{"compound": "Ta-O scission by HOAc (aqueous, Ta2O5 modeled as the cluster TaO(OH)2-OTaO(OH)2)", "system": "3 further explicit waters, etchant at 1 mol/L, a path on which the metal first binds the new group", "method": "r²SCAN-D4/SMD//B3LYP-D4", "remark": "this method missed its lab check; the change with temperature is unreliable; the metal has fewer neighbors than in many solids, so may react far more easily than its film; the metal may hold too few waters; ωB97M-V's barriers on metals are below measured ones; forms with a further bridge, which can be much lower, were left out", "log10 of the Eyring rate constant per bond (s⁻¹) at 80 °C and 1 M etchant": 5.0}